Calculated properties

YPt₅Al₂ (space group I4/mmm) was studied in DFT (r2SCAN), where its theoretical band-gap energy equals 0.00 eV. Mg₃MnO₄ (space group Cmmm) was studied in DFT (r2SCAN), where its a-axis length equals 6.051 Å, its length of lattice vector b equals 8.541 Å and its c equals 3.006 Å.